Simulation summary

[MS2] W2Ca3N6 (I4/mmm): DOS within ~0.4 eV of E_F = 0.089 states/eV per atom
[HSE] ordered Sr0.5Ca1.5NF (R-3m): shear sound speed (polycrystalline) = 3.587 km/s, Debye characteristic temperature from elastic data = 465.2 K
[AFQMC] BaSrO4 (Cmmm): energy of cohesion = 4.512 eV/atom
[HSE] SnPbK2P2 (P3m1): calculated minimum direct band gap = 1.100 eV
[PET-OMat-S (machine-learned potential)] ordered SrSe0.5S0.5 (P4/mmm): mean phonon thermal conductivity κ_ph at a temperature of 300 K = 6.560 W/m·K, 300 K lattice thermal conductivity (LTC) transverse to the c axis = 6.765 W/m·K, c-axis κ_lat at 300 K = 6.149 W/m·K, orientation-averaged phonon thermal conductivity at 300 K for isotopically pure material = 6.657 W/m·K
[HSE] PtLaSi (I4_1md): wavenumber of the lowest-lying optical phonon at the Brillouin zone centre (negative if imaginary) = 65.21 cm^-1
[TPSSh] AuLaTe2 (Pnnm): calculated band-gap energy = 2.02 eV
[GGA-PBEsol] Rb2CsAs (Fm-3m): electron effective mass = 0.13 m_e
[r²SCAN] Mg2BN2I (C2/c): static ε_r = 8.6
[HSE] Al4Ga3La (P4/mmm): DOS within ~0.2 eV of E_F = 0.341 states/eV per atom
[r2SCAN+SOC] MgZnGeS4 (I-4): calculated band-gap energy = 2.88 eV
[AM05] BiCs2F6 (P-3m1): E_form = -2.50 eV/atom